low-density amorphous form of SiO$_{2}$, one CO2 molecule, energetically preferred site in one glass model, centered 2.93 Å from the nearest atom of the unperturbed network, closest approach C–O at 2.94 Å, guest at rest; r²SCAN+rVV10 (remark: the glass is a bond-switching model); harmonic wavenumber ν̃ of the 7th highest guest mode in a rigid glass matrix: 60 1/cm; harmonic wavenumber ν̃ of the 8th highest guest mode in a rigid glass matrix: 50 1/cm; harmonic wavenumber ν̃ of the 9th highest guest mode in a rigid glass matrix: 40 1/cm
HMe-amd adsorbed on Co/Si-terminated CoSi(100), HMe-amd: N,N'-dimethylacetamidine; r²SCAN+rVV10//rev-vdW-DF2 (remark: the same calculation in rev-vdW-DF2 missed its lab check; the slab's lower magnetic state isn't used); adsorption energy E$_{ads}$ (negative = bound): -2.16 eV; formation energy (gas-phase references: CH$_{4}$, NH$_{3}$, H$_{2}$): 2.99 eV
amorphous InGaZnO$_{4}$ cooled from the melt at 3 K/ps, O atom (bonded to 1 In, 1 Ga and 1 Zn at 1.80 to 2.16 Å), quenched, defect-free, sample ID 1; HSE06 on r²SCAN geometries (remark: such values missed their lab check; a learned potential made the glass); NQCC C_Q for ¹⁷O: 4.89 MHz
beta-CSi, Nb$_\text{C}$ center, charge state +3, Nb relaxed off-center, resembling an interstitial–vacancy pair; PBEsol (partly with r²SCAN force constants) + T-matrix (remark: not checked against measurements; the defect's scattering is probably a little low; a weak resonance can come from the cell's size); resonant frequency of phonon–defect scattering: 4.3 THz
Sc:Hf$_{0.5}$Zr$_{0.5}$O$_{2}$, tetragonal P42/nmc, 6.25% cation-site substitution with 1.56% compensating and 1.56% additional uncompensated O-site vacancies, fully relaxed Hf$_{15}$Zr$_{15}$Sc$_{2}$O$_{62}$ supercell, one special quasi-random structure; r²SCAN+rVV10 (remark: not checked against measurements); Hill average of the bulk modulus, K$_{H}$: 190 GPa; modulus of rigidity (Hill average): 64 GPa
amorphous InGaZnO_x (In/Ga/Zn molar ratio 2/1/2), O atom (bonded to 1 In, 2 Ga and 1 Zn; 3.74 Å from the defect) at an O vacancy (charge +2; the missing O was bonded to 2 In, 1 Ga and 1 Zn; nearest metals Ga at 2.1 Å, Zn at 2.4 Å, In at 2.4 Å, In at 2.6 Å and Ga at 3.2 Å); r²SCAN (remark: not checked against measurements; a learned potential made the glass; without the cell's charged background, about 0.2 eV higher per unit of positive charge; with the core hole its sign may differ); initial-state O 1s core-level binding energy shift relative to the O average in the defect-free film: 0.57 eV; ΔE$_{B}$(O 1s, initial state) with respect to the same site in the defect-free cell: 0.38 eV
β-Si3N4(10-10) with 4.5 NH2 and 4.5 NH per nm², Hf atom (bonded to 4 Cl, and to 2 N of the surface) of intact adsorbed HfCl4, coverage 0.76 per nm²; r²SCAN ΔSCF on r²SCAN+rVV10 geometries (remark: its lab check passed, but had no case like this; its calibration, in a metal, may not carry over; less sure for a transition metal in a compound); Hf 4f7/2 binding energy (referenced to the vacuum level of the adsorbate-free surface, calibrated to one measured line): 21.13 eV
gaseous BMe2(StBu), name: (tert-butanethiolato)dimethylborane; ωB97X-D3(BJ); charge on the B atom from Hirshfeld population analysis (HPA): 0.12 e; Hirshfeld charge per methyl ligand: -0.06 e; Hirshfeld charge on the tert-butanethiolato ligand: 0.00 e
monoclinic (P21/c) HfO2 with In on 6.25% of the cation sites and compensating vacancies on 1.56% of the O sites, clamped to the polar phase's (111) plane at 0% biaxial strain, in its own lowest orientation, one quasi-random Hf30In2O63 cell; LDA (remark: not checked against measurements); ε$_{r}$^S (static, mean): 23.9; static relative permittivity perpendicular to the film, strain fixed, long axis ~55° and twofold axis ~55° from the normal, normal in its acute angle: 20.3; mean optical dielectric constant: 4.93; lowest principal low-frequency permittivity at constant strain, electronic plus ionic: 15.5; middle eigenvalue of the static dielectric tensor at fixed strain: 21.4; largest principal static dielectric constant at fixed strain: 34.8
free pair of neutral silicon and silver atoms, state: lowest found, energy reference: free atoms; scalar-relativistic PBE0 (remark: not checked against measurements); V(r = 0.5 Å): 1226.3 eV; V(r = 0.6 Å): 702.8 eV; V(r = 0.7 Å): 430.0 eV; V(r = 0.8 Å): 271.8 eV; V(r = 0.9 Å): 166.7 eV; V(r = 1 Å): 101.8 eV
H$_{2}$O on 1 ML H-capped Ge(111) (one H atop each top Ge), coverage 0.80 × 10¹⁴ cm⁻², molecular state; r²SCAN+rVV10 (remark: not checked against measurements); adsorption energy (negative if bound): -0.13 eV
the reaction H2* + F* → HF* + H* on Al-terminated RuAl(100); harmonic transition-state theory on r²SCAN+rVV10//rev-vdW-DF2 (remark: the same calculation in rev-vdW-DF2 missed its lab check on barriers); common logarithm of the rate constant of the forward reaction in s⁻¹ per site, at 200 °C and unit coverages: -6.9; common logarithm of the rate constant of the forward reaction in s⁻¹ per site, at 300 °C and unit coverages: -3.8; common logarithm of the rate constant of the forward reaction in s⁻¹ per site, at 400 °C and unit coverages: -1.6
wurtzite BeO, F$_\text{O}$ center, +1 charge state, 1 × 10²⁰ defects per cm³, at 300 K within the relaxation time approximation, excluding scattering by free carriers; PBEsol (partly with r²SCAN force constants) + T-matrix and Boltzmann transport (remark: the same calculation in r2SCAN missed its lab check on dopants that give free carriers; the defect's scattering is probably a little low); upper cutoff frequency for 50% of the cumulative phonon thermal conductivity: 8.4 THz; cutoff phonon mean free path for 50% accumulation of κ$_{lat}$: 65 nm
H/Si(111) at a coverage of one H on each first-layer Si, reaction Si-H* + SiCl4 → Si-SiCl3* + HCl (ligand exchange on a hydrogen-ended surface), in-plane supercell area of 1.15 nm²; transition-state theory on HSE06-D3(BJ)//r²SCAN+rVV10 with a CCSD(T) cluster correction (remark: not checked against measurements); base-10 logarithm of the forward reaction rate constant (s⁻¹) from the adsorbed complex at 300 °C: -12.5; base-10 logarithm of the forward reaction rate constant (s⁻¹) from the adsorbed complex at 400 °C: -8.7
4H-SiC with SiO$_{2}$ films on its polar faces, C atom (bonded to 1 F at 1.33 Å and 3 Si at 1.99 to 2.03 Å; bonded to the added F; 0.4 Å into the amorphous SiO2 from the interface at the Si face (0001) of 4H-SiC) at a C dangling bond (backed by three Si, a C adatom over a second-layer C) with added F (charge 0; 1.1 Å into the amorphous SiO2 from the interface at the Si face (0001) of 4H-SiC) in a stack; HSE06 ΔSCF (remark: atoms' shifts narrowly missed their lab check; one small model of the interface); C 1s binding energy shift with respect to the same atom without the defect: 2.04 eV
alpha-O$_{2}$Te, Ru$_\text{Te}$ center; r²SCAN (remark: this charge state isn't settled); shortest Ru–O bond length, q = 0: 1.85 Å; Ru off-site displacement, q = 0: 0.23 Å; shortest Ru–O bond length, q = -1: 1.94 Å; Ru off-site displacement, q = -1: 0.54 Å; shortest Ru–O bond length, q = -3: 1.99 Å; Ru off-site displacement, q = -3: 0.20 Å
formation of [MnF$_{6}$]³⁻ and H$_{2}$O from [MnF$_{5}$(H$_{2}$O)]²⁻ and F⁻ in aqueous solution; ωB97M-V/SMD//B3LYP-D4 with 12 explicit outer waters (remark: this method missed its lab check; the method's mean absolute error on like measurements is 1.8 log units); lg K for complex formation at 25 °C: -4.2; standard Gibbs free energy of reaction at 25 °C: 24.2 kJ mol⁻¹
CH$_{2}$NC(ads) → CHNC(ads) + H(ads) on the Mo(111) surface; RPBE//rev-vdW-DF2; barrier height from the adsorbed reactant to the transition state: 0.35 eV
amorphous Al$_{2}$O$_{3}$ with 7.2 F per nm², with adsorbed RuO$_{4}$, coverage 0.90 × 10¹⁴ cm⁻², molecular state; r²SCAN+rVV10 (remark: one small patch, and a learned potential made the glass; the surface is metastable, as it has a lower form); net QTAIM charge of the adsorbate: -0.02 e; adsorption-induced change in vacuum level, ΔE$_{vac}$: -0.74 eV
clean (111) facet of bixbyite-structured In$_{2}$O$_{3}$, Cl atom (bonded to 2 In of the surface) of the adsorbed product of the step HfCl4 → HfCl3* + Cl*, adsorption density 0.56 nm⁻²; r²SCAN ΔSCF on r²SCAN+rVV10 geometries (remark: not checked against measurements; the product may have lower forms); ΔBE(Cl 2p3/2) vs. Cl bonded to Hf in HfCl$_{4}$(g): -2.59 eV; initial-state term of ΔE$_{B}$(Cl 2p3/2) relative to Cl attached to Hf in HfCl$_{4}$ gas: -0.99 eV; final-state contribution to the Cl 2p3/2 core-level shift relative to Cl bonded to Hf in gas-phase HfCl$_{4}$: -1.60 eV
amorphous In-Ga-Zn oxide (In:Ga:Zn = 4:1:1), O atom (bonded to 3 In and 1 Zn; 3.45 Å from the defect) at an O vacancy holding two H (charge +2; as one H on metal and a hydroxyl; the missing O was bonded to 2 In, 1 Ga and 1 Zn; nearest metals In at 1.6 Å, Ga at 2.4 Å, In at 2.5 Å, Zn at 2.8 Å and In at 3.7 Å); LAK on r²SCAN geometries (remark: such values missed their lab check; a learned potential made the glass; the sign means little, as η is near 1); NQCC C_Q for ¹⁷O: 1.30 MHz
bare Ru(0001), reaction [C4H7O]* + MoCl5 → Cl* + [C4H7O]MoCl4* at a full inhibitor layer of butanal (bound by butanal → C4H7O* + ½ H2; 3.8 per nm²), 1.57 nm² cell, gas at 10 Pa; transition-state theory on rev-vdW-DF2//r²SCAN+rVV10 (remark: not checked against measurements; from a constrained structure, not a true saddle; the adsorbed precursor is ionized, so this holds only at about one per cell; the rate leaves out the wait in a deeper state, so may be far too fast; the top may be a constrained point on the way into the layer; with estimated vibrations); log10 of the net turnover frequency in s⁻¹ at 250 °C, neglecting competing reactions: 4.1; log10 of the net turnover frequency in s⁻¹ at 400 °C, neglecting competing reactions: 4.0; log10 of the net turnover frequency in s⁻¹ at 550 °C, neglecting competing reactions: 2.1
dissociation of adsorbed Nb(CH$_{3}$)$_{3}$Cl$_{2}$ into Nb(CH$_{2}$)(CH$_{3}$)$_{2}$Cl$_{2}$* and H* on Si-terminated NbSi$_{2}$(10$\bar{1}$2); RPBE//rev-vdW-DF2 (remark: the barrier may be too low, as DFT didn't follow the whole path; the reactant is unbound in this method, so this means little); barrier height from the adsorbed reactant to the transition state: 0.51 eV
cubic Ta [Im$\bar{3}$m, No. 229], F substituting for Ta in an off-center position; RPBE (remark: not checked against measurements); site energy of F relative to its most favourable site, E$_{f}$ − E$_{f}$,min: 0.95 eV
the gas-phase reaction SbH2Br → SbH + HBr; CCSD(T)//PBE0-D3(BJ) (remark: not checked against measurements; the products need a change of spin); enthalpy of activation at 298 K (one step): 213.1 kJ mol⁻¹
rhombohedral MoS$_{2}$, Nb$_\text{Mo}$ center, under the most favourable growth conditions for the dopant, Δμ_Nb = -3.17 eV and Δμ_Mo = -2.47 eV relative to the elemental phases; r²SCAN+rVV10 with HSE06 band edges (remark: not checked against measurements); formation energy at the VBM for charge state -1: 0.20 eV; formation energy (E$_{F}$ = E$_{g}$/2): -0.51 eV
free pair of neutral molybdenum and osmium atoms, state: lowest found, energy reference: free atoms; scalar-relativistic Hartree-Fock (remark: not checked against measurements); V(r = 0.35 Å): 10675.0 eV; V(r = 0.4 Å): 7320.7 eV; V(r = 0.45 Å): 5106.6 eV; V(r = 0.5 Å): 3601.9 eV; V(r = 0.6 Å): 1928.5 eV; V(r = 0.7 Å): 1108.1 eV
HfSiO4 [I41/amd], F on O's site; HSE06 (remark: this method missed its lab check); most positive thermodynamically stable charge state: 1 e; lowest stable defect charge state: -1 e
an isolated pair of neutral Tc and Sn atoms, lowest electronic state found, the interaction energy over the bare nuclei's repulsion; scalar-relativistic r²SCAN (remark: not checked against measurements); Coulomb screening function at an internuclear distance of 0.35 Å: 0.0954; Coulomb screening function at an internuclear distance of 0.4 Å: 0.0748; Coulomb screening function at an internuclear distance of 0.45 Å: 0.0604; Coulomb screening function at an internuclear distance of 0.5 Å: 0.0497; Coulomb screening function at an internuclear distance of 0.6 Å: 0.0342; Coulomb screening function at an internuclear distance of 0.7 Å: 0.0230
two H at a single O vacancy site in amorphous In Zn oxide with In and Zn in the atomic ratio 5:1, n = 7 electron-trap sites, E$_{F}$ = E$_{CBM}$; DD-PBE0 (remark: a learned potential made the glass; not checked against measurements); share of sites most stable in charge state +2: 100 %
the gas-phase reaction Pt(acnac)2 → Pt(acnac) + acnac, acnac: 4-methylamino-3-penten-2-onato; ωB97M(2)//PBE0-D3(BJ) (remark: not checked against measurements); bond dissociation energy at 298 K (as an enthalpy): 496.8 kJ mol⁻¹
the reactant complex of the gas-phase protolysis NbCl5 + HN(CH3)2 → Nb(N(CH3)2)Cl4 + HCl, singlet; ωB97X-D3(BJ); r_H–Cl (bond formed during the reaction): 2.71 Å; H-Cl Mayer bond order (bond formed by the reaction): 0.00